Q: What does r²SCAN+rVV10 on rescaled r²SCAN geometries give for Ar bound to the N vacancy in TiN in Fm3̄m (Ar coordination: 6 Ti + 12 N) (remark: not checked against measurements; the small cell strains the interstitial, raising its energy)?
A: The Eb of interstitial Ar to the vacancy (no ZPE, Eb > 0 for attraction) is 6.75 eV and the Ar–vacancy binding energy (relative to interstitial Ar, positive for attraction, with r2SCAN ZPE correction) is 6.75 eV.